Calculated properties

Al₈Ga₂V (C2/m); r2SCAN meta-GGA; mean Bader atomic volume of vanadium: 13.8 Å3; mean Bader atomic volume of gallium: 19.8 Å3; mean Bader atomic volume of aluminum: 14.9 Å3
InPt₃Ca₂ (R-3m); r2SCAN meta-GGA; density of states at the Fermi level with spin-orbit coupling: 0.47 per eV per atom
Mg4Rh3Pt (I4/mmm); r2SCAN meta-GGA; CIELAB lightness L*: 82; color coordinate a*: -1; b* coordinate in CIELAB colour space: 6; colour coordinate C* (CIELAB): 6
AcSb3S6 (P21/m); r2SCAN+rVV10; Vzz(Ac): -12.6 ×10²¹ V/m²; EFG asymmetry (Ac): 0.22
ScPoI (Pmmn); r2SCAN + spin-orbit coupling; valence-band spin splitting Δv: 0.00 meV; k-linear spin-splitting coefficient of the valence band: 0.00 eV Å; spin-orbit-induced spin splitting in the conduction band: 0.00 meV; k-linear conduction-band spin-splitting coefficient: 0.00 eV Å
Rb₂Se₅ (P2₁2₁2₁); r2SCAN+rVV10; n(Rb 4p) per atom summed over filled states: 6.0; Rb 4p-band center vs. VBM (occupied states): -10.72 eV; n(Se 4p) per atom summed over filled states: 4.4; Se 4p-band center vs. VBM (occupied states): -2.60 eV
AlPdCoTi (F-43m); r2SCAN meta-GGA; absorption cross section per particle volume (C_abs/V) for a small sphere immersed in water, 400 to 700 nm: 12 μm²/μm³; absorption cross section per particle volume (C_abs/V) for a small sphere immersed in water, 700 to 1350 nm: 4.8 μm²/μm³
MnH₂Cl₆ (C2/c); r2SCAN+U+rVV10; hole band mass in a direction inclined at 11° to [100]: 2.0 m0; mh* (∥ b): 3.5 m0; hole effective mass at 11° from the normal to the ab plane: 8.6 m0
VSbS3 (Pnma); r2SCAN+rVV10 shifted to the HSE06 gap; long-wavelength index of refraction: 3.26; electronic contribution to the dielectric constant: 10.6; RI at 589 nm: 3.65; birefringence in the long-wavelength limit: 0.179; birefringence (λ = 589 nm): 0.667; direct absorption onset at α = 1 μm⁻¹: 1.45 eV
In2(CN2)3 (R-3c); r2SCAN shifted to the HSE06 gap; direct absorption onset at α = 1 μm⁻¹: 3.98 eV; calculated absorption onset relative to the band gap: 0.62 eV; direct absorption onset at α = 10 μm⁻¹: 4.72 eV; α_direct at λ = 589 nm: 0.00 per μm; ideal solar conversion efficiency of a 0.5 micron thick PV cell without phonon-assisted absorption: 0.7 %
RuCdLiF₆ (P-31c); r2SCAN meta-GGA; mean Bader atomic volume of lithium: 2.9 Å3; mean Bader atomic volume of cadmium: 14.4 Å3; mean Bader atomic volume of ruthenium: 12.2 Å3; mean Bader atomic volume of fluorine: 13.7 Å3
Sn₂Co₂Sc (Pmmn); r2SCAN meta-GGA; n(Sn 5p) per atom summed over filled states: 2.9; mean energy of the filled tin 5p states measured from the Fermi level: -3.28 eV
Zr4CON2 (P2/m); r2SCAN meta-GGA; bulk elastic modulus: 236 GPa
AlGaRh₂ (P4/mmm); r2SCAN meta-GGA; absorption cross section per particle volume (C_abs/V) for a small sphere immersed in water, 400 to 700 nm: 16 μm²/μm³; absorption cross section per particle volume (C_abs/V) for a small sphere immersed in water, 700 to 1350 nm: 7.9 μm²/μm³
Ca₄Si₃O₁₁H₂ (Ama2); HSE06 hybrid DFT; calculated direct gap Eg^dir: 6.60 eV; bandgap calculated with spin–orbit coupling (SOC): 6.60 eV
Sn₃AgPt₄Ba₂ (P-4m2); r2SCAN meta-GGA; imaginary part of the interband dielectric function at 3 eV: 8.6; imaginary part of the interband dielectric function at 5 eV: 6.3